Calculated properties

[HSE06] Ti2Ni3Cu [P-3m1], neutral point defect V_Cu, 36-atom cell: density of states within about 0.4 eV of the Fermi energy = 0.624 states/eV per atom
[PBEsol+DMFT] orthorhombic Ti3Sn(010) surface, 10.4 Å film: largest lasting magnetic moment of any d shell in the paramagnetic regime = 0.512 μB, max. instantaneous d moment = 1.760 μB, m*/m_band = 1.382
[HSE06] rubidium copper oxide RbCuO [#139], K dopant on a Rb site, 1 in 12: theoretical largest gap near E_F = 2.758 eV, theoretical E_LUMO − E_HOMO = 2.758 eV
[r²SCANh] Pb4STeSe2 [P4/mmm]: theoretical E_g = 0.8 eV